First-principles data

Formula & Case & Theory & Minimum non-bonding separation of adsorbate H from surface Ga [Å] & Largest Δd(Ru-C) on adsorption [Å] & Largest Δd(C-H) on adsorption [Å] & Largest change in C-C bond length on adsorption [Å] \\
\hline
Ru(EtCp)2 adsorbed on bare GaAs(110) & associative (non-dissociative) adsorption at 0.74 nm⁻² & r2SCAN+rVV10 & 2.35 & 0.013 & 0.013 & 0.011 \\